Calculations on an O atom (in C5H9O2; bonded to H and C; donating an H bond to O) of reacted acetylacetone (enol) (turned into C5H9O2 (with H from the slab, on Si)) on α-cristobalite SiO2(101) with 4.9 Si-H per nm² (coverage 0.61 per nm²) with PBEsol ΔSCF on r2SCAN+rVV10 geometries (remark: not checked against measurements; other products may be lower) yield a ΔBE of O 1s with respect to O bonded to H and C in isolated gas-phase acetylacetone of -0.66 eV.

With r2SCAN+rVV10//rev-vdW-DF2, we obtain for atomic O adsorbed on Ru/Si-terminated CsCl-type RuSi(110) precovered with 12.3 Si per nm² (0.97 nm² cell) (remark: the same calculation in rev-vdW-DF2 missed its lab check on clean surfaces) a formation energy with H₂O(g) and H₂(g) as reference states of -2.04 eV and a ΔΔE_ads vs. clean surface (positive = weaker binding) of -1.73 eV.

Calculations on Hf₀.₅Zr₀.₅O₂ in the antipolar Pbca structure, dual-substituted on the cation sublattice with 6.25% Si and 6.25% Ce (σ = 0, single SQS configuration, Hf₁₄Zr₁₄Si₂Ce₂O₆₄) with DFT (PBEsol) (remark: not checked against measurements) yield a shortest lattice parameter of the pseudocubic cell of 5.026 Å, an intermediate pseudocubic lattice constant of 5.084 Å and a long-axis lattice parameter of the pseudocubic cell of 5.231 Å.

Calculations on an H atom (neighbours In at 1.79 Å (which has 4 O), In at 2.01 Å (4 O); nearest O at 2.52 and 2.67 Å) at an O vacancy holding two H (charge +2; as one H on metal and a hydroxyl; the missing O was bonded to 3 In and 1 Ga; nearest metals In at 2.0 Å, In at 2.2 Å, Ga at 2.4 Å, In at 2.8 Å and In at 3.8 Å) in amorphous In-Ga oxide (In:Ga = 1:1) with LAK on r2SCAN geometries (remark: such values missed their lab check, which had only other elements; a learned potential made the glass) yield a ²H C_Q of 0.070 MHz and a quadrupolar asymmetry parameter ηQ of 0.13.

Calculations on C-doped m-HfO₂ (P21/c), 1.56% of anion sites substituted, with 1.56% compensating O vacancies (σ = 0, Hf₃₂CO₆₂ supercell) with r2SCAN+rVV10 (remark: not checked against measurements) yield a computed bandgap energy (counting any defect levels) of 2.88 eV.

With rev-vdW-DF2, we obtain for MoN(PF₃)₃* dissociation to MoN(PF₃)₂* + PF₃* on β-Mo₂N(001) (Mo/N termination) (remark: this method missed its lab check; the program warned about an electronic state) a transition-state energy relative to the adsorbed reactant of 0.69 eV.

Calculations on the gas-phase protolysis Mo(CH2CHCH2)Cp(CO)2 + CH3CH(CH3)OH → Mo(CH3CH(CH3)O)Cp(CO)2 + CH3CHCH2 with PBE0-D3(BJ)//ωB97X-D3(BJ) (remark: the same calculation in ωB97M-V missed its lab check on activation energies) yield an enthalpy barrier at 298 K with respect to the free reactants on the singlet potential energy surface of 84.2 kJ/mol.

With optB86b-vdW on r2SCAN geometries, we obtain for vacancy-assisted Os migration in Ru₂Al₃ (I4/mmm) (Ru-site substitutional–vacancy pair, vacancy also on the Ru site) (remark: the same calculation in r2SCAN missed its lab check; an upper bound) an activation energy of diffusion at a fixed vacancy concentration of 2.94 eV.

With r2SCAN meta-GGA, we obtain for an In atom (neighbours O at 2.08, 2.17, 2.18, 2.24 and 2.26 Å; H at 1.96 Å; nearest metal In at 3.16 Å; 1.96 Å from the defect) at an O vacancy holding two H (charge +2; as one H on metal and a hydroxyl; the missing O was bonded to 4 In; nearest metals In at 2.1 Å, In at 2.3 Å, In at 2.3 Å, In at 2.6 Å and Ga at 3.5 Å) in amorphous indium gallium zinc oxide with an atomic ratio of In:Ga:Zn = 3:1:2 (remark: such values missed their lab check, which had only other elements; a learned potential made the glass) a ¹¹⁵In NMR quadrupolar coupling parameter C_Q of 212 MHz and a quadrupolar asymmetry parameter ηQ of 0.40.

Calculations on an ordered alloy with Ni on 1 of 16 Mo sites in Mo (Im-3m) (neutral Mo15Ni cell of symmetry Pm-3m, in tension along [100], other stresses relaxed) with r2SCAN meta-GGA yield a transverse strain perpendicular to the loading direction and to [010] at 12.5% tensile strain of -3.7 %, a transverse strain perpendicular to the loading direction and to [010] at 13.8% tensile strain of -4.2 % and a transverse strain perpendicular to the loading direction and to [010] at 15% tensile strain of -4.8 %.

Calculations on the etch reaction PbF2(s) + 2 HNMe2(g) → Pb(NMe2)2(g) + 2 HF(g) of bulk PbF2 (Fm-3m) with HSE06-D3(BJ)//r2SCAN+rVV10 (remark: only r2SCAN+rVV10 has a lab check's verdict) yield an overall energy of reaction per atom etched of 4.09 eV.

With HSE06 hybrid DFT, we obtain for the (Sn_Ga–Ca_Ga) defect complex in wurtzite gallium nitride (P6₃mc) (charge +1, spin 1/2, about C1 symmetry, nucleus: Ca with 5 N at 2.19 to 2.96 Å, part of the defect, 2.24 Å from the atom with the most spin) (remark: the isotropic part lacks core polarization) an a_iso for calcium-43 of -15.0 MHz and an anisotropic ⁴³Ca hyperfine constant b (A∥ = a + 2b) of -7.29 MHz.

Calculations on gaseous Cu(nacnac)(SMe2) (name: (dimethyl sulfide)(N,N'-dimethyl-2,4-pentanediiminato)copper) with binary-encounter-Bethe (BEB) theory on G0W0 levels//ωB97X-D3(BJ) (remark: not checked against measurements) yield a total ionisation cross section σ_ion for 50 eV electrons of 36.7 Å², a total ionisation cross section σ_ion for 70 eV electrons of 39.1 Å², a total ionisation cross section σ_ion for 100 eV electrons of 38.5 Å², a total ionisation cross section σ_ion for 200 eV electrons of 31.6 Å², a total ionisation cross section σ_ion for 500 eV electrons of 19.3 Å² and a total ionisation cross section σ_ion for 1000 eV electrons of 11.9 Å².

With r2SCAN+rVV10//rev-vdW-DF2, we obtain for SiH₃Cl(ads) on Si-terminated t-MoSi₂(112) (F precoverage = 16.9 nm⁻²) (simulation cell of 1.24 nm² in the surface plane) (remark: the same calculation in rev-vdW-DF2 missed its lab check on clean surfaces; the surface itself rearranges; the layer has a lower arrangement that the search missed; may include a further rebuilding of the surface) an adsorption energy E_ads (negative = bound) of -0.36 eV and a ΔΔE_ads vs. clean surface (positive = weaker binding) of -0.02 eV.

Calculations on an S vacancy near the interface of amorphous Al2O3 on monolayer MoS2 (1.5 Å into the monolayer MoS2 from interface 2, total charge +1, reaction: H in the S vacancy → the vacancy + H on a nearby anion) with HISS (remark: one path at one site in one model; not checked against measurements) yield an energy barrier from the initial state to the transition state of 1.67 eV, a barrier height for the reverse reaction of 3.19 eV and an energy change of the reaction (products minus reactants) of -1.52 eV.

Calculations on the reaction Si-Si + H2S → Si-SH + H-Si of one molecule with one Si-Si bond in amorphous SiC:H with a hydrogen content of 42 at.% (simulation cell Si₄₀C₄₄H₆₀) (one typical site, d(Si–Si) = 2.47 Å, attacked Si bound to 3 C + 1 Si, leaving Si to 3 C + 1 Si, ∠(attacked–leaving–neighbor) = 101°, 110°, 119°) with rev-vdW-DF2 on r2SCAN+rVV10 geometries (remark: the same calculation in r2SCAN+rVV10 missed its lab check on reaction energies; the glass is a bond-switching model) yield a net reaction energy E_rxn (reference: molecule in vacuum and empty glass matrix, negative values favorable) of 0.54 eV.

Calculations on the surface reaction H₂(a) → 2 H(a) on ruthenium (101̄5) precovered with 2.4 ethylbenzene (PhEt) molecules per square nanometre (1.69 nm² cell, PhEt: ethylbenzene) with RPBE//rev-vdW-DF2 (remark: getting through the layer probably has a higher barrier; no saddle, as the path falls straight to the products; the top lies below the separated reactants or products) yield an energy at the proposed path's maximum minus that of the non-interacting adsorbed products of 1.24 eV and an E_max of the proposed path vs. gas-phase reactant of -0.14 eV.

With r2SCAN meta-GGA, we obtain for a Zn atom (bonded to 5 O; 3.25 Å from the defect) at an O vacancy with one H 2.3 Å away (charge -1; as H on metal; the missing O was bonded to 1 Ga and 3 Zn; the metals nearest to the vacant site are Zn at 1.3 Å, Ga at 1.5 Å, Zn at 2.0 Å, Zn at 2.4 Å and Zn at 3.5 Å) in amorphous Ga-Zn oxide (Ga:Zn = 1:5) (remark: such values missed their lab check; a learned potential made the glass; metals trap two of the electrons, and in HSE06 such forms are almost never as stable as charge +1) a C_Q (e²qQ/h) of ⁶⁷Zn of -13.2 MHz and a quadrupolar asymmetry parameter ηQ of 0.68.

With PBEsol on r2SCAN geometries, we obtain for Zr interstitial in a-NbN (atom relaxed after insertion at the largest voids, unweighted mean over sites) (remark: not checked against measurements; a learned potential made the glass; an estimate, as the glass settled further at some sites) an E_sol vs. bulk Zr of -1.23 eV.

With HSE06 hybrid DFT, we obtain for Agᵢ in β-silicon nitride (charge 0, spin 1/2, about C3h symmetry, nucleus: Si with 4 N at 1.73 to 1.74 Å, 6.05 Å from the atom with the most spin, mean of 6 alike) (remark: the isotropic part lacks core polarization) a smallest-magnitude principal value of the ²⁹Si hyperfine tensor of -2.09 MHz, an intermediate-magnitude principal value of the ²⁹Si hyperfine tensor of -2.12 MHz and a silicon-29 hyperfine interaction along the principal axis of strongest coupling of -2.25 MHz.

Calculations on a single Mg atom adsorbed on Cu(111) with r2SCAN+rVV10 (remark: this method missed its lab check on barriers) yield a minimum activation energy for surface diffusion by hopping of 0.023 eV.

Calculations on an O atom (bonded to 3 In and 1 Ga; to 2 In and 1 Ga without the defect; 3.90 Å from the defect) at an O vacancy (charge +2; the missing O was bonded to 3 In and 1 Ga; nearest metals In at 1.9 Å, In at 2.2 Å, Ga at 2.4 Å, In at 2.6 Å and In at 3.3 Å) in amorphous indium-gallium oxide (3:1 In:Ga) with LAK on r2SCAN geometries (remark: such values missed their lab check; a learned potential made the glass) yield a ¹⁷O quadrupole coupling constant (C_Q) of -2.71 MHz.

With HSE06 hybrid DFT, we obtain for the V_Si(H)_4 defect near the interface of a SiO₂ overlayer on Si(001), model 2 (Si side of interface 1, d = 2.7 Å) (remark: one site in one model) an integrated spin density in charge state 0 of 0.00 Bohr magnetons.

Calculations on an ordered monolayer of the phosphonic acid C6H2F5O3P (R-PO(OH)2 → RPO3H* + H*, R = pentafluorophenyl, H* on a surface anion) on rutile SnO₂, clean (110) surface (molecular coverage 3.11 nm⁻², 2 per periodic cell) with rev-vdW-DF2 (remark: this kind of calculation missed its lab check; sensitive to the slab's thickness; such changes were mostly too negative; protons moved, so the layer isn't quite the equation's product) yield a vacuum level shift ΔE_vac on coating, excluding band bending of -0.09 eV.